DFT results

## cubic InAs (indium arsenide) [No. 216], 1/2[1-10](111) slip, in the shuffle set, under 2% compressive biaxial strain in the plane
PBEsol on r2SCAN geometries results
remark: not checked against measurements
unstable SFE with both in-plane and out-of-plane relaxation: 602 mJ/m²

## bare silicon (001) surface with a 2×1 reconstruction, band of the Si-H stretch of SiH bonded to three Si (one mode per cell) at the reacting site after the step Ge2H6(g) → Ge2H5* + H* (at neighbouring atoms of two dimers in one row (bare Si and bare Si)), 2.4 nm² cell
r2SCAN+rVV10 results
remark: the product may have lower forms
harmonic frequency ω: 2137 cm⁻¹
anharmonicity-corrected wavenumber (Morse model): 2056 cm⁻¹
harmonic wavenumber with deuterium substituted for hydrogen: 1538 cm⁻¹

## diamond-cubic germanium [No. 227], H at a substitutional site, charge -3, H relaxed off the site, like an interstitial beside a vacancy
HSE06 hybrid DFT results
remark: rough, as its electronic state depends on the k-points; rough, as an atom is too loosely held to be harmonic
H–Ge bond-stretching force constant (closest Ge atom among the neighbours of H and of its original site): 14.4 eV/Å²
radial force constant for the 2nd to 4th shortest H–Ge contacts (counting Ge atoms neighbouring H or its unrelaxed site): 0.2 eV/Å²
radial force constant for the 5th to 7th shortest H–Ge contacts (counting Ge atoms neighbouring H or its unrelaxed site): 0.3 eV/Å²

## reaction Ti(CH3CH(CH3)O)4(g) + 5/2 [AlH(CH3)2]2(g) → TiAl(s) + 4 Al(CH3CH(CH3)O)(CH3)2(g) + 3/2 H2(g) + 2 CH4(g)
ωB97M-V with measured sublimation enthalpies and rev-vdW-DF2's formation energy of the solid results
remark: this method missed its lab check
ΔH(298 K) of reaction: -0.55 eV

## a-InGaZnO4, In atom (bonded to 5 O; 2.62 Å from the defect) at interstitial H (charge -1; as a hydroxyl; nearest metals Ga at 2.3 Å, Ga at 2.4 Å, Zn at 2.4 Å, In at 2.6 Å and Zn at 2.7 Å)
HSE06 on r2SCAN geometries results
remark: such values missed their lab check, which had only other elements; a learned potential made the glass; it may ionize in a larger cell; metals trap two of the electrons, and in HSE06 such forms are almost never as stable as charge +1; includes a lasting rearrangement of the glass
quadrupole coupling constant C_Q of ¹¹⁵In: 231 MHz

## Si2Cl6 adsorbed on the bare (0001) facet of Ru, coverage 0.99 per nm², reacted: split into SiCl (on Ru), 3 × Cl (on Ru) and SiCl2 (on Ru), 1 Si-Si and 3 Si-Cl bonds opened
vdW-DF2 results
remark: the same calculation in r2SCAN+rVV10 missed its lab check; other products may be lower
reactive adsorption energy from the gas (negative if exothermic): -4.42 eV

## CH3-functionalized a-SiO2 with 4.1 Si-CH3 sites per nm², C atom (in a molecule with no bond to the surface; bonded to 3 F and C) of intact adsorbed CF3COOH, coverage 0.69 per nm²
r2SCAN+rVV10 results
remark: one small patch, and a learned potential made the glass
smallest bonded C–F distance: 1.33 Å
longest C–F bond length: 1.34 Å
C–C bond length: 1.54 Å
z − z(top heavy atom of the adsorbate-free surface): -0.7 Å

## gas-phase ion-pair formation e⁻ + SnMe(OH)2 → Sn(OH)2⁻ + CH3⁺ + e⁻
CCSD(T)//ωB97X-D3(BJ) results
remark: not checked against measurements
thermodynamic energy threshold E_thr at 0 K: 10.02 eV

## surface decomposition of SiH3OCH3* to SiH2OCH3* + H* on the Si termination of NbSi2(10-12)
r2SCAN+rVV10//rev-vdW-DF2 results
remark: not checked against measurements; the surface itself rearranges
Δ_rE for separately adsorbed species: -0.62 eV

## wurtzite AlN with Ca on 16.7% of the cation sites and V on 8.33% of the cation sites, stress-free, one quasi-random Al36Ca8V4N48 cell, single domain
DFT (PBEsol) results
remark: not checked against measurements
e33 piezoelectric coefficient: 1.60 C m⁻²
e31 piezoelectric coefficient: -0.48 C m⁻²
e15 piezoelectric coefficient: -0.39 C m⁻²
e31,f piezoelectric coefficient of a substrate-clamped film: -1.22 C m⁻²

## Cl substituting for Ni at the Σ5 (310)[001] symmetric tilt grain boundary in CsCl-type NiAl, one solute atom per 0.78 nm²
r2SCAN meta-GGA results
remark: not checked against measurements; the host has moments that may be an artifact
Rice-Wang ΔW_sep per solute, most favorable free-surface site on either side of the fracture (< 0 embrittling): -4.21 eV
change in work of separation per unit area (solute at its most stable site on either fracture surface): -0.87 J/m^2
surface binding energy of the solute with respect to a substitutional site in bulk NiAl, most stable site on either fracture surface, negative for binding: -6.22 eV

## gas-phase addition pathway from MoO2Cl2 + Si2H6 to Mo(SiH3O)2Cl2
PBE0-D3(BJ)//ωB97X-D3(BJ) results
remark: not checked against measurements
enthalpy change of the reaction at 298 K: -156.3 kJ/mol

## tetragonal BaRh2P2 [No. 139], r2SCAN structure
HSE06 hybrid DFT results
G/A (ballistic) across (001): 0.422 ×10¹⁵ S/m²
G/A (ballistic) across (100): 0.515 ×10¹⁵ S/m²
G/A (ballistic) across (110): 0.530 ×10¹⁵ S/m²
G/A (ballistic) across (101): 0.517 ×10¹⁵ S/m²
G/A (ballistic) across (111): 0.532 ×10¹⁵ S/m²

## B substituting for Si at the Σ5 (210)[001] symmetric tilt grain boundary in fluorite NiSi2, one solute atom per 1.30 nm²
RPBE results
remark: not checked against measurements; the fracture surfaces are metastable; the cut leaves faces that lie above the crystal's plain ones
Rice-Wang change in work of separation per solute atom, solute left in its as-cleaved position (negative if embrittling): 0.41 eV

## wurtzite Al0.75Sc0.25N with In on 2.08% of the cation sites, stress-free, one quasi-random Al35Sc12InN48 cell, uniform polarization reversal through the layered hexagonal structure
r2SCAN+rVV10 results
remark: not checked against measurements
ferroelectric switching barrier: 128.6 meV per formula unit
total energy change on polarization reversal with the dopant configuration frozen: 7.3 meV per formula unit
P_sp (half the switching charge along c): 117.6 μC/cm²

## Al_In with added H near the a-Al2O3/a-In3GaZn2O8 interface, 2.3 Å into the amorphous In3GaZn2O8 from interface 1
HSE06 hybrid DFT results
remark: one site in one model; shallow levels aren't counted
stable defect charge from VBM to CBM of amorphous In3GaZn2O8: 1 e